DFT results

When VZr15O32 (space group #1) is calculated with r2SCAN+U, the formation energy from the elements is -3.7 eV atom⁻¹.
When Be2Si2AsP3 (space group C2) is calculated with r2SCAN+rVV10, the formation energy from the elements is -0.4 eV atom⁻¹.
When Zr2HfC3 (space group #164) is calculated with DFT (r2SCAN), the formation energy from the elements is -1.0 eV atom⁻¹.
We ran r2SCAN+rVV10 on In4Pb3O12 (space group #2) and found that its formation energy from the elements is -1.5 eV atom⁻¹.
When Ir2Ca2O7 (space group #227) is calculated with DFT (r2SCAN), the formation energy from the elements is -1.8 eV atom⁻¹.
When Cr4Li3O8 (space group #166) is calculated with r2SCAN+U, the formation energy from the elements is -2.3 eV atom⁻¹.
When TiGa4O8 (space group #12) is calculated with hybrid DFT (HSE06), the formation energy from the elements is -2.2 eV atom⁻¹.
We ran DFT (r2SCAN) on Sn3Zr5O (space group #193) and found that its formation energy from the elements is -1.1 eV atom⁻¹.